compound & space group & functional & result \\
\hline
Na2BeB2O5(100) slab & P2_1 & r2SCAN & surface energy per unit area 0.15 J/m2 \\
pilsenite (Bi4Te3) & - & HSE06 with spin-orbit coupling & computed band gap 0.00 eV \\
RhV2O5 & P1 & r²SCAN+U & ρ_calc 5.67 g/cm^3 \\
Ni3In2O6 & C2/m & r²SCAN+U & ρ_calc 6.77 g/cm^3 \\
Sr8V8O23 & I4/mmm & r2SCAN & V/N 11.8 A^3/atom \\
Na-ordered P2-NaCo2O4 & Pmmn & r²SCAN+U & total magnetic moment per atom 0.00 μB per atom \\
iron beryllium silicide FeBeSi & Fdd2 & HSE06 & computed band gap 1.53 eV \\
aluminum niobium vanadium telluride Al2NbVTe6 & P1 & r²SCAN+rVV10 & total magnetic moment per atom 0.08 μB per atom \\